Simulation summary

With r²SCAN, we obtain for Co5PtNi2 (space group Cm) a V/N of 11.4 Å³ per atom.
With HSE06, we obtain for a neutral Hf-on-Ru antisite in HfCrRuAl (space group F-43m) (32-atom cell) (remark: doubtful: the moment doesn't fit the electron count, so bands are partly filled on this k-mesh) a computed width of the largest electronic gap close to EF of 0.486 eV, a computed energy separation between the highest filled and lowest empty states of 0.000 eV, a total magnetic moment per cell of 21.25 μ_B and a highest spin moment of any atom of 3.406 μ_B.
With PBEsol+DMFT, we obtain for Heusler Co2MnGa (space group Fm-3m) a largest long-lived d-shell local moment in the paramagnetic state of 3.242 μ_B and a highest instantaneous on-site magnetic moment of the d electrons of 3.464 μ_B.
With MGGAC, we obtain for Cr2Rh3Pt4 (space group C2/m) (remark: not the ground state; doubtful) a density of states within about 0.2 eV of the Fermi energy of 0.947 states/eV per atom, a spin polarization ratio near the Fermi energy of 35.30 % and a highest spin moment of any atom of 3.270 μ_B.